Simulation summary

Crystal  Symmetry  Method  Result
ZnY2C  P63/mmc, No. 194  r2SCAN  volume 21.2 Å³ per atom
Pt4NiMo  P2/c, No. 13  r2SCAN  nearest neighbours (Mo–Pt) 2.69 Å; nearest neighbours (Ni–Pt) 2.69 Å
V4CP2N  P-3m1  r2SCAN  permittivity at 633 nm (ε1) 2.2; permittivity at 633 nm (ε2) 22
FeCoNiAl  F-43m  r2SCAN  site moments (Fe) 3.13 μB; site moments (Co) 1.72 μB; site moments (Ni) 0.71 μB; site moments (Al) -0.03 μB
alpha-VO(HPO4)·2H2O  -  r²SCAN+U+rVV10  largest spin moment within a sphere 0.73 μB; best other order less best altermagnet -1.8 meV per magnetic atom
EuLi2GeO2S2  C2, No. 5  r2SCAN  quadrupole coupling size (S) 21.9 MHz; highest NQR line (S) 11.0 MHz
Pd(AsF6)2  P-1  r²SCAN + SOC  valence spin splitting 0.00 meV; valence spin splitting coefficient α 0.00 eV Å; conduction spin splitting 0.00 meV; conduction spin splitting coefficient α 0.00 eV Å
cubic SnBaO3  Pm-3m, No. 221  r2SCAN  formation energy -2.46 eV per atom